Calculated properties

r2SCAN+rVV10 predicts that monoclinic NpTl3Li2Se6 [C2/m] has a density of states at the Fermi energy of 0.33 per eV per atom.

r2SCAN gives LaNiPdSb2 [P4/nmm] a resistivity × MFP, worst axis of 38.9 ×10⁻¹⁶ Ω m².